In3AlAs3Bi (R3m) by PET-OMat-S (machine-learned potential) => bulk modulus B 44 GPa
YN (P6_3/mmc) by DFT (r2SCAN) => bulk modulus B 137 GPa
LuB6 (Pm-3m) by DFT-PBEsol => bulk modulus B 178 GPa
Ru4GeSi (P-6) by PET-OMat-S (machine-learned potential) => bulk modulus B 220 GPa
BaCaAl8 (Cmmm) by MACE-MPA-0 (machine-learned potential) => bulk modulus B 54 GPa
Ga5P4As (Imm2), on the lattice of Al5P4As by PET-OMat-S+D3(BJ) (machine-learned potential) => bulk modulus B 77 GPa
Ti2N2O (Cmc2_1) by DFT-PBEsol => bulk modulus B 104 GPa
Li3AgB4C4 (P2/m) by PET-MAD-S 1.6 (machine-learned potential) => bulk modulus B 149 GPa
BeZnS2 (I-42d) by SevenNet-0 (machine-learned potential) => bulk modulus B 76 GPa
LiAgIn2S4 (I-4) by PET-OMat-S (machine-learned potential) => bulk modulus B 43 GPa
Ni2PtPd (I4/mmm) by PET-OMat-S (machine-learned potential) => bulk modulus B 195 GPa
w-BN (P6_3mc) by DFT-PBE => bulk modulus B 371 GPa; vs experiment: bulk modulus = 400 GPa (wurtzite, 300 K)
trigonal Se by PBE+D3(BJ) => bulk modulus B 28 GPa; vs experiment: bulk modulus = 8.3 GPa (298 K)
Y3InN4 (Cmmm) by CHGNet 0.3.0 (machine-learned potential) => bulk modulus B 145 GPa
TiAlCo4 (F-43m) by MACE-MPA-0 (machine-learned potential) => bulk modulus B 193 GPa
ZnSnPAs (I2_12_12_1) by PET-MAD-S 1.6 (machine-learned potential) => bulk modulus B 62 GPa
Cd2ZnS3 (P3m1) by Stillinger-Weber (force field) => bulk modulus B 74 GPa
RbNiP3O9 (R3) by MACE-MPA-0 (machine-learned potential) => bulk modulus B 38 GPa
La3ScIn4 (I4mm) by SevenNet-0 (machine-learned potential) => bulk modulus B 48 GPa
SnGe2Si2 (R3m) by PET-OMat-S (machine-learned potential) => bulk modulus B 60 GPa
GaAs (P6_3/mmc) by DFT-PBEsol => bulk modulus B 78 GPa; vs experiment: GaAs (cubic, F-43m): bulk modulus = 75 GPa
ZnHgS2 (P3m1) by optB88-vdW => bulk modulus B 61 GPa
cubic perovskite MgSnO3 by DFT-PBE => bulk modulus B 154 GPa
rock-salt LuSe (Fm-3m) by DFT-PBE => bulk modulus B 83 GPa
Al, face-centered cubic starting structure by EAM (force field) => bulk modulus B 75 GPa; vs experiment: bulk modulus = 72.2 GPa (300 K)
SnGeO4 (Cmmm) by DFT-PBEsol => bulk modulus B 211 GPa
CsPbClBr2 (P4/mmm) by DFT-PBE => bulk modulus B 20 GPa
Mo (Im-3m) by revPBE => bulk modulus B 253 GPa; vs experiment: bulk modulus = 261 GPa (293 K)
SnZrO3 (Pm-3m) by DFT-PBEsol => bulk modulus B 171 GPa
Sc2InAlN4 (Cm) by DFT-PBE => bulk modulus B 193 GPa
MnAl2B6 (C2/m) by MACE-MPA-0 (machine-learned potential) => bulk modulus B 246 GPa
SnZnO2 (C2/m) by MACE-MPA-0 (machine-learned potential) => bulk modulus B 68 GPa